Calculated properties

With PBEsol, we obtain for In substituting for Sn in γ-SnF2 in P41212 (12.5% In) a cell length a of 5.052 Å, a c-axis length of 8.050 Å, a mean distance between the dopant and its 4 nearest neighbours of 2.205 Å and a change in average atomic volume of -1.540 %.

With WC, we obtain for a neutral O vacancy in MgO in Fm-3m (32-atom cell) a calculated largest spacing between adjacent energy levels near the Fermi level of 3.154 eV and a calculated occupied-unoccupied gap of 3.154 eV. Experiment gives undoped MgO (rock-salt, Fm-3m) a band gap of 7.8 eV (approximate).

Calculations on cubic AlSb (110) (thickness t = 13.1 Å) with r2SCAN+rVV10 (remark: doubtful: it includes the strain energy of another functional's geometry) yield a surface formation energy of 0.76 J m-2.

Calculations on GeSSnTe in #160 with HSE06 yield a calculated direct gap Eg,dir of 0.387 eV.

With r2SCAN+D3(BJ), we obtain for Au2SO4 in Fddd a volume per atom of 16.1 Å3/atom.

With PBEsol, we obtain for the vanadium arsenide VAs in #194 an electronic DOS in a window of about ±0.4 eV centered on the Fermi energy of 0.718 states/eV per atom.

With PBE, we obtain for the (11-20) surface of CoCu in P-6m2 (6.1 Å film) an electronic DOS in a window of about ±0.2 eV centered on the Fermi energy of 1.040 states/eV per atom, an electron spin polarization in an energy window around EF of -71.07 % and a highest spin moment of any atom of 1.813 Bohr magnetons.

With LDA, we obtain for the (110) surface plane of silver copper oxide AgCu3O2 in #64 (thickness t = 8.7 Å) a valence band maximum below the vacuum level of 5.82 eV.

With HSE06@PBE, we obtain for a 2D sheet of Al3GaIn2Se4Te2 a calculated band gap Eg of 2.63 eV.

Calculations on InAlO3 in R32 with PBEsol (remark: doubtful) yield a directionally averaged hole effective mass (harmonic mean) of 1.744 m0.

Calculations on Be2Cd2S3Te in #156 with PBE yield a volume per atom of 22.0 Å3/atom.

Calculations on YSc2AlN4 in R3m with PET-MAD-S 1.6 (machine-learned potential) yield a bulk modulus B0 of 191 GPa.